First-principles data

IrO₂/o-Hf₀.₅Zr₀.₅O₂/IrO₂ stack in short circuit ((001)-oriented Pca2_1 film, O-terminated (100) electrodes), 8 cation planes thick, ordered alloy, rutile IrO2 strained to fit the film, abrupt single-domain model, polarization counted from cubic fluorite, with 1/2 O added and 1/2 H added for each outermost cation at its top interface, polarized toward the top interface by LDA on r²SCAN+rVV10 geometries (remark: not checked against measurements; the reference film became distorted at an interface; includes any change in the interface's reconstruction) → ΔE_OH relative to the stoichiometric interface, O₂ and H₂ references at 0 K, uncorrected -2.88 eV per OH added